Simulation summary

Calculations on the (11-20) surface of Pd2NiAu (R-3m) (6.9 Å film) with r2SCAN+rVV10 yield a density of states within about 0.2 eV of the Fermi level of 0.657 states/eV per atom, a spin polarisation near the Fermi level of -41.23 % and a largest spin moment on one atom of 1.176 μB.